compound & symmetry & system & theory & remark & electron effective mass [m_e] & observed \\
\hline
Ge2SSe & Pmn21 & +0.8% biaxial strain in the (010) plane & LDA & doubtful: it relaxed to a cell whose proportions differ from the given one's by over 8% & 0.19 & - \\
RbCuSe & No. 194 & - & r²SCAN & - & 0.12 & - \\
ScZn3AlO6 & No. 160 & - & AM05 & - & 0.33 & - \\
ZrSSe & P63mc & on the lattice of SnSSe & LDA+SOC & - & 0.66 & - \\
C10H12N2 & P21/c & at 1.5 GPa & r²SCAN+rVV10 & - & 1.20 & - \\
pyrite platinum dinitride & - & +1.6% biaxial strain in the (001) plane, other dimensions held & HSE06 & - & 0.54 & - \\
Ga4AlPN6 & R3 & - & r²SCAN+rVV10 & - & 0.50 & - \\
Ca4MgTe5 & R-3m & at 3 GPa & PBEsol & - & 0.34 & - \\
CsLi2Cl3 & No. 115 & - & AM05 & - & 0.44 & - \\
strontia & No. 194 & +2% biaxial strain in the (11-20) plane & r²SCAN & doubtful & 0.72 & unstrained SrO (Fm-3m): electron mass 0.77 m_e (polaron, Hall mobility) \\
C6H6AlIO2 & No. 2 & - & PBEsol+D3 & doubtful & 5.41 & - \\
LiCuBi2O2S2 & No. 115 & - & rev-vdW-DF2 & - & 0.34 & - \\
stannous oxide & No. 87 & +2.4% biaxial strain in the (100) plane & r²SCAN+rVV10 & - & 0.71 & - \\
In4Al3As4P3 & R3m & at 1.5 GPa & PBEsol & - & 0.06 & - \\
C6H18F2N2Pd & C2/m & - & r²SCAN+rVV10 & doubtful & 1.97 & - \\
Pb2ZnSSe2 & No. 36 & - & HLE16 & - & 0.38 & - \\
Nb2SnO6 & C2/c & - & r²SCAN & - & 1.59 & - \\
BaAl2B2O7 & Cmcm & - & r²SCAN-L & - & 0.47 & - \\
CN & No. 58 & - & LDA & doubtful: the k-points may have missed a band edge, or a crossing of bands & 1.02 & - \\
C20H17ClN2O4 & P1 & at 4 GPa & optB88-vdW & doubtful & 4.53 & - \\
YScIn2N4 & No. 160 & +3% biaxial strain in the (0001) plane & r²SCAN & - & 0.23 & - \\
Cs3K2AuAs2 & No. 166 & - & PBEsol & - & 0.21 & - \\
Sr4Sn3O10 & No. 139 & +1.6% biaxial strain in the (100) plane & PBEsol & - & 0.28 & - \\
C16H10CdN4O2 & No. 2 & - & vdW-DF-cx & doubtful & 4.55 & - \\